formula, symmetry, system, functional, result
Nb2WMo, Pmm2, -, WC, DOS within ~0.2 eV of EF 0.593 states/eV per atom
BaLaCo2O6, P4/mmm, spins ferromagnetic, PBE, DOS within ~0.2 eV of EF 0.804 states/eV per atom; degree of spin polarisation around EF -77.15 %